PBEsol predicts that Co3Mn5Ni6 (space group Cm, #8) (remark: doubtful) has a heat of formation of 0.01 eV per atom. r2SCAN gives Ag2CdSe4Sn (space group Aem2, #39) a heat of formation of -0.34 eV per atom. Experimentally, Ag2CdSe4Sn (orthorhombic, Cmc21) has a formation enthalpy of -300.8 kJ/mol (298 K, EMF). SevenNet-0 (machine-learned potential) gives Cs2NbVS4 (space group P-6m2) a heat of formation of -0.92 eV per atom. PET-MAD-S 1.6 (machine-learned potential) gives Zr5Zn2Al (space group I4/mmm) a heat of formation of -0.30 eV per atom. BLYP predicts that Sr2Au2InGa5 (space group C2) has a heat of formation of -0.54 eV per atom. HSE06 predicts that NbGe2 (space group Pnma) has a heat of formation of -0.30 eV per atom. In experiments on NbGe2 (P6222), the formation enthalpy is -20.8 kcal/mol (298 K). r2SCAN predicts that Al13C2 (space group R-3m) has a heat of formation of 0.19 eV per atom. PET-OMat-S (machine-learned potential) predicts that AgGa5In (space group P4/mmm, #123) (remark: doubtful: it relaxed to a cell whose proportions differ from the given one's by over 8%) has a heat of formation of 0.05 eV per atom.